First-principles data

| formula | symmetry | system | functional | remark | result |
|---|---|---|---|---|---|
| amorphous Ga-Zn-O with Ga:Zn = 2:1 | - | O atom (bonded to 2 Ga and 1 Zn; 3.02 Å from the defect) at interstitial H (charge -1; as a hydroxyl; nearest metals Zn at 2.3 Å, Ga at 2.4 Å, Ga at 2.5 Å, Zn at 2.6 Å and Ga at 3.3 Å) | HSE06 on r²SCAN geometries | such values missed their lab check; a learned potential made the glass; it may ionize in a larger cell; metals trap two of the electrons | ¹⁷O NMR quadrupolar coupling parameter C_Q 5.38 MHz |
| alpha-alumina | R$\bar{3}$c | C$_\text{O}$-Y$_\text{Al}$ associate, charge +1, spin 1/2, about C1 symmetry, nucleus: Al with 5 O at 1.86 to 1.99 Å and 1 C at 2.10 Å, 2.1 Å from the atom with the most spin | r²SCAN on HSE06 geometries | a lower, rearranged state exists; the isotropic part lacks core polarization | isotropic component of the aluminum-27 hyperfine interaction 34.8 MHz; ²⁷Al anisotropic hyperfine constant b (A∥ = a + 2b) 6.37 MHz |
| hexagonal La2O3 | P-3m1 | Hf on La's site next to a vacancy of O, charge 0, spin 1/2, on the O site with 4 La at a mean 2.39 Å, about Cs symmetry, nucleus: O with 1 Hf at 2.04 Å and 3 La at 2.38 to 2.47 Å, 2.45 Å from the atom with the most spin, mean of 2 alike | DD-PBE0 on HSE06 geometries | this charge is never the stable one; the sign means little, as η is near 1 | C$_Q$(¹⁷O) 0.69 MHz |
| initially bare monoclinic HfO2(-111), then modified (O replaced by 2 Cl: 0.8 per nm²) | - | recoil ejection of HfCl from the surface, kick along the outward normal to the group HfCl as a whole with ligands that it shared with its neighbours, which has 6 Hf-O and 1 Cl-Hf bonds to the surface and whose Hf lies 2.45 Å below the highest atom, 1.31 nm² cell at 0 K | r²SCAN+rVV10 on r²SCAN geometries | not checked against measurements | ΔE for removal of neutral HfCl to infinity (all atoms frozen) 22.20 eV |
| initially adsorbate-free Al(110) slab with O added at an areal density of 17.8 nm⁻² | - | recoil ejection of O from the surface, oxygen at the very top of the slab, attached through 2 O–Al bonds, recoiling perpendicularly outward, 0 K, 0.90 nm² cell | r2SCAN | this method missed its lab check on differences between elements' cohesive energies | neutral O removal energy at frozen geometry 9.03 eV |
| Al$_3$Ir | P6$_3$/mmc | isolated [10$\bar{1}$0] nanowire with a diameter of 0.92 nm, made, 32 atoms per unit cell, composition Al$_{24}$Ir$_8$, T = 300 K, transport along the wire axis | RPBE on rescaled r²SCAN geometries | not checked against measurements; partly reconstructed from the ideal cut | ballistic quantum conductance at ΔE$_F$ = -0.2 eV 2.02 G₀; ballistic quantum conductance at ΔE$_F$ = -0.1 eV 2.56 G₀; ballistic quantum conductance at ΔE$_F$ = +0.1 eV 2.60 G₀; ballistic quantum conductance at ΔE$_F$ = +0.2 eV 3.81 G₀ |
| alpha-quartz germanium dioxide | P3$_1$21 | N$_\text{O}$-H$_\text{i}$ associate, charge +1, C1 symmetry, local vibrational mode: the 2nd highest of 3, a bend or wag of H across its bond to N | r2SCAN | - | mode frequency (harmonic) 1152 cm⁻¹; harmonic vibrational frequency with the defect's ¹⁴N replaced by ¹⁵N 1147 cm⁻¹ |
| amorphous indium gallium zinc oxide with an atomic ratio of In:Ga:Zn = 3:1:1 | - | O atom (bonded to 1 In and 3 Ga at 1.93 to 2.41 Å), defect-free quenched configuration #7 | HSE06 on r²SCAN geometries | such values missed their lab check; a learned potential made the glass; the sign means little, as η is near 1 | ¹⁷O NMR quadrupolar coupling parameter C_Q -2.06 MHz |
| clean AlAs(001)-c(4×4)β | - | reaction InCl(g) → InCl* (adsorption of a growth species), slab area 1.28 nm² per cell | r²SCAN+rVV10 | a bond of the slab itself opens; its k-points omit Γ, so the gap may be too wide | highest occupied level of the slab before adsorption, relative to vacuum -5.33 eV; lowest unoccupied orbital energy of the substrate slab before adsorption, relative to vacuum -4.16 eV; vacuum-aligned HOMO energy of the slab with the molecule adsorbed -5.23 eV; E$_{LUMO}$ of the slab after adsorption, referenced to the vacuum level -4.66 eV |
| interstitial O near the Al$_2$SiO$_5$/GaN(0001) interface | - | 1.3 Å into the GaN from interface 2, the N face, (000-1), of GaN against Al2SiO5, bonded to 4 Ga at charge +2, bonded to 3 Ga at charge -2 | TASK | one site in one model; a metastable level in HSE06; includes a wider rearrangement of the stack; the same calculation in HSE06 missed its lab check | 0/-1 trap level above the GaN valence band edge 2.34 eV; -1/-2 trap level above the GaN valence band edge 1.91 eV |
| gaseous CoF(OH) | - | name: fluoro(hydroxo)cobalt | binary-encounter-Bethe (BEB) theory on G0W0 levels//ωB97X-D3(BJ) | not checked against measurements | 100 eV total electron ionisation (EI) cross-section 6.75 Å²; 200 eV total electron ionisation (EI) cross-section 6.29 Å²; 500 eV total electron ionisation (EI) cross-section 4.31 Å²; 1000 eV total electron ionisation (EI) cross-section 2.80 Å² |
| diamond cubic silicon | - | Au$_\text{Si}$-Li$_\text{i}$ associate, charge 0, spin 1, about C3v symmetry, nucleus: Si with 3 Si at 2.35 to 2.36 Å, 1 Au at 2.45 Å and 1 Li at 2.70 Å, 2.45 Å from the atom with the most spin, mean of 3 alike | HSE06 | the ground state is unsure | net spin within the atom's Voronoi cell 0.246 electrons; site-projected net spin of s character (PAW sphere) 0.014 electrons; integrated p spin density inside the atomic PAW sphere 0.092 electrons; integrated d spin density inside the atomic PAW sphere 0.003 electrons |
| clean HfN(100) surface after uptake of 4.9 F atoms/nm² | - | reaction HF(g) → F(surface) + 1/2 H2(g), 0.81 nm^2 surface supercell | rev-vdW-DF2//r²SCAN+rVV10 | not checked against measurements; r2SCAN+rVV10's magnetism here may be an artefact | cumulative average reaction energy up to this coverage, starting from zero -2.39 eV |
| a free-standing (111) film of 6 cation layers cut from monoclinic (P21/c) ZrO2 | - | bare, doped with 2 Gd for Zr and 1 O vacancy per 49 Å² cell, dopants in the second cation layer | LDA on r²SCAN+rVV10 geometries | not checked against measurements | energy to dissolve cubic bixbyite Gd$_2$O$_3$ in the host and precipitate monoclinic ZrO$_2$ 0.060 eV per Gd; change in vacuum-level discontinuity on dopant incorporation (surface near the dopants minus remote surface) -0.66 eV |
| the reaction Si3H8* → SiH3SiH2SiH2* + H* on Si-terminated CoSi2(111) precovered with 6.3 CH2CHCH2 per nm² | - | 1.12 nm² cell | r²SCAN+rVV10//rev-vdW-DF2 | the same calculation in rev-vdW-DF2 missed its lab check on clean surfaces' barriers; the barrier may be too high, as the path starts above the reactants' lowest state; the surface itself rearranges; the layer rearranges into a higher form than its reference, and a lower one may exist; the search may have missed a lower arrangement of the layer; a lower path may have been missed; only an estimate, as no saddle converged | transition-state energy relative to the gas-phase reactant 1.14 eV |
| pristine (10$\bar{1}$0) face of AlN | - | ordered monolayer of the sulfonic acid C4H10O3S (R-SO3H → RSO3* + H*, R = butyl, H* on a surface anion) | BEEF-vdW on rev-vdW-DF2 geometries | this kind of calculation missed its lab check | coverage Γ of lowest E per molecule (tested at 2.59, 3.24 and 4.32) 3.24 molecules/nm² |
| Nb4N3 | I4/mmm | Sn migration by the interstitial mechanism | r2SCAN | - | Bader charge of Sn in the lowest-energy configuration -0.55 e; m_Sn, lowest-energy state 0 μB; defect-induced volume change upon relaxation, lowest-energy state 21.9 Å3; shortest Sn-Nb distance in the lowest-energy state 2.50 Å; shortest Sn-N distance in the lowest-energy state 3.04 Å |
| Cl adatom on Al/Rh-terminated RhAl(110) at an initial O coverage of 8.9 nm⁻² | - | cell cross-section 1.01 nm^2 | rev-vdW-DF2 | the surface itself rearranges; may include a further rebuilding of the surface | shortest Cl–Al bond length between adsorbate and surface 2.10 Å |
| zinc-blende SiGe | F-43m | P on Si's site next to a vacancy of Ge, an ordered alloy, net spin 1 μB at charge 0 and 0 μB at charge -1 | HISS | the same atoms are lower as another defect; such barriers missed their lab check, and real ones can be far lower | classical activation energy for electron capture at charge 0, from the CC diagram 0.94 eV; Marcus barrier for electron capture in charge state 0 0.03 eV |
| H-covered Ge(100)-p(2×1) with all dimers doubly occupied (one H per dimer Ge) | - | O atom (in HO3; bonded to H and O) of reacted O3 (turned into HO3 (with H from the slab, on Ge)), at a coverage of 0.78/nm² | r²SCAN ΔSCF on r²SCAN+rVV10 geometries | other products may be lower; less sure, as electrons probably drifted into a level that the hole pulls down | O 1s BE (vs. E$_{vac}$ of the adsorbate-free surface, one-point calibration to experiment) 537.65 eV |
| HCO on EtCp-precovered Ir(211) (1.6 EtCp/nm²) | - | cell cross-section 1.82 nm^2 | RPBE//rev-vdW-DF2 | the same calculation in rev-vdW-DF2 missed its lab check on clean surfaces | formation energy w.r.t. CH$_4$(g) + H$_2$O(g) + H$_2$(g) 1.25 eV |
| perovskite SrHfO3 with 2 Na for Sr and 1 O vacancy in 8 formula units | - | lowest arrangement found, stress-free, space group Pm | r²SCAN+rVV10 | not checked against measurements | average Sr bond length 2.673 Å; smallest nearest-neighbor distance around Sr 2.445 Å; effective co-ordination number of strontium 8.1; Δr$_{max}$(Sr) from the ideal site 0.24 Å; average Na bond length 2.536 Å; smallest nearest-neighbor distance around Na 2.415 Å |
| NH$_2$/NH-terminated β-Si$_3$N$_4$(0001) (6.0 NH$_2$ nm⁻², 6.0 NH nm⁻²) | - | band of the Hf-N stretch of NH2 bonded to Hf (mixed with the motion of the slab's own bonds; the higher in wavenumber of 2 such; one mode per cell) at the reacting site before the step N-HfCl(NH2)2* + NH3 → N-Hf(NH2)3* + HCl (earlier: HfCl4 binds at N-H and loses Cl as HCl, then NH3 replaces the grafted group's Cl with NH2, releasing HCl (twice)), supercell cross-section 1.5 nm² | PBEsol | such values missed their lab check in r2SCAN+rVV10; less sure, as it couples to atoms that were held | harmonic normal-mode frequency 534 cm⁻¹ |
| gaseous SiH(N(CH3)2)2(NHNH2) | - | - | ωB97X-D3(BJ) | - | μ$_{tot}$ 1.36 D |